Calculated properties

Calculations on MoTeSe (space group R3m, rhombohedral) with r²SCAN+rVV10 yield an exfoliation energy of 24.4 meV/Å², an exfoliation energy of 83 meV/atom, a layer step in vacuum level of 0.79 eV, a layer thickness between outermost nuclei of 3.45 Å and a layer strain when freed of 0.0 %.
With r²SCAN+rVV10, we obtain for YBrCl2 (space group C2/m, monoclinic) an exfoliation energy of 9.8 meV/Å², an exfoliation energy of 51 meV/atom, a layer ionisation energy of 8.24 eV and a layer electron affinity of 3.28 eV.
Calculations on the Sr-Fe-Ir compound Sr2FeIr (space group R3m, rhombohedral) with r²SCAN+rVV10 yield an exfoliation energy of 43.0 meV/Å², an exfoliation energy of 164 meV/atom, a layer states at Fermi level of 0.72 per eV per atom, a layer work function of 2.96 eV and a layer thickness between outermost nuclei of 4.05 Å.
With r²SCAN+rVV10, we obtain for IrSe2F (space group P3m1, trigonal) an exfoliation energy of 18.3 meV/Å², an exfoliation energy of 57 meV/atom, a layer step in vacuum level of 1.25 eV and a layer thickness between outermost nuclei of 4.12 Å.